Simulation summary

PBEsol predicts that CdZn4S3Te2 (space group Imm2) (remark: without LO-TO splitting) has an ω_max(Γ) of 295 1/cm.

LDA predicts that Cs2NaAsBr2Cl4 (space group No. 139) has a computed band-gap energy of 2.68 eV.

MN12-SX predicts that VSbO5 (space group P4/nmm) has a computed band-gap energy of 3.67 eV.

PBEsol predicts that InSn (space group Pmmn) has a density of states within about 0.2 eV of the Fermi energy of 0.467 states/eV per atom, a Drude ħω_p (rms average over x, y and z) of 9.424 eV and an orientationally averaged ρλ figure of merit of 7.551 10⁻¹⁶ Ω m².